Calculations on monoclinic TiHf2NbC4 (P2/m) with r²SCAN+SOC yield an electronic density of states near the Fermi level (within about 0.4 eV) of 0.229 states/eV per atom.
With GGA-PBEsol, we obtain for orthorhombic TaIr2 (Cmmm) an enthalpy of formation of -0.7 eV per atom.
With GGA-PBEsol, we obtain for a neutral Cd vacancy in CdSnWO6 (P42nm) (36-atom cell) (remark: doubtful: the moment doesn't fit the electron count, so bands are partly filled on this k-mesh) a net magnetic moment of the simulation cell (spin only) of 1.78 μB and a maximum local spin moment of 0.479 μB.
With HSE, we obtain for a (100)-oriented surface of tetragonal Ir3Zn (I4/mmm) (slab thickness = 9.6 Å) a calculated band gap of 0.0 eV.
With DD-PBE0, we obtain for the V_Al⁰ defect in Ruddlesden-Popper SrGd2Al2O7 (48-atom simulation cell) (remark: doubtful) a calculated max. energy gap near EF of 4.718 eV, a calculated energy gap between occupied and unoccupied states of 0.854 eV, a net magnetic moment of the simulation cell (spin only) of 53 μB and a maximum local spin moment of 6.931 μB.
With vdW-DF-C09, we obtain for a (11-20)-oriented surface of rhombohedral Ca4La (R-3m) (slab thickness = 3.8 Å) an electronic density of states near the Fermi level (within about 0.2 eV) of 1.562 states/eV per atom.
Calculations on a (11-20)-oriented surface of trigonal LiTl2GaF6 (P-3m1) (slab thickness = 5.9 Å) with GGA-PBEsol yield a surface energy σ of 0.1 J/m².
Calculations on tetragonal CaRu4Ge6 (I-42m) with GGA-PBEsol yield a cell volume per atom of 17 Å³ per atom.